[PBEsol] α-quartz SiO2 [P3221], (0001) plane strained biaxially by +2%, remaining dimensions unchanged: static relative permittivity = 5; vs expt.: unstrained SiO2 (quartz, P3121): static permittivity = 4.52
[r2SCAN] HfGe2TiO8 [C2/m], +2% biaxial strain in the (010) plane: orientationally averaged effective hole mass (harmonic average) = 1.893 m_e, total energy per atom referenced to zero strain = 9.656 meV per atom, direction-averaged in-plane stress σ_ip (positive for tension) = 7.505 GPa
[PBEsol] HfGeO4 [P-421m], (001) plane strained biaxially by +2.4%: perpendicular strain ε_⊥ along the (001) normal = -1.431 %
[PBEsol] La2MnFeO6 [R-3] (remark: not the ground state): unit-cell parameter a = 5.521 Å, c = 13.21 Å, mass per unit volume = 6.925 g/cm³, mean nearest-neighbour distance = 2.028 Å, minimum distance from O to its nearest neighbors = 1.928 Å, d_max from O to its first coordination shell = 2.019 Å
[LDA] NiAs-type CrSb [P63/mmc], pressure: 7.5 GPa: unit-cell parameter a = 3.814 Å, c = 5.519 Å, mass per unit volume = 8.301 g/cm³, mean nearest-neighbour distance = 2.598 Å, minimum distance from Sb to its nearest neighbors = 2.598 Å, d_max from Sb to its first coordination shell = 2.598 Å; vs expt.: CrSb (NiAs type, P63/mmc) at ambient pressure: a = 4.11, c = 5.47 Å; CrSb (P63/mmc) at ambient pressure: density = 7.11 g/cm³
[optB88-vdW] ReMoS2Te2 [P3m1], (0001) plane strained biaxially by +1%: cell volume per atom = 22 A^3/atom
[MACE-MPA-0 (machine-learned potential)] WVN2 [P4/mmm]: formation energy = -0.5 eV atom⁻¹
[LDA] InTe [P63/mmc], at the lattice parameters of InSe (remark: doubtful): shear modulus (VRH average) = 21.80 GPa, isotropic Young's modulus in the Voigt–Reuss–Hill (VRH) scheme = 59.16 GPa, single-crystal elastic constant C11 = 94.06 GPa, single-crystal elastic constant C12 = 50.87 GPa, single-crystal elastic constant C13 = 50.07 GPa, single-crystal elastic constant C33 = 138.1 GPa
[r2SCAN] K2NiF4-type Ca2SiO4 [I4/mmm], (110) plane strained biaxially by +2%: total energy per atom referenced to zero strain = 9.729 meV per atom, direction-averaged in-plane stress σ_ip (positive for tension) = 7.414 GPa
[PBE] SnHf5N8 [R-3m], (0001) plane strained biaxially by -3%: perpendicular strain ε_⊥ along the (0001) normal = 2.464 %
[PBE] ordered Ge0.75Si0.25 [P3m1]: calculated direct gap E_g,dir = 0.146 eV
[PBEsol] TiNi [P4/nmm], at 7.5 GPa: calculated energy gap = 0.0 eV; vs expt.: TiNi (phase not stated) at ambient pressure: band gap = 0 eV (metallic, no gap)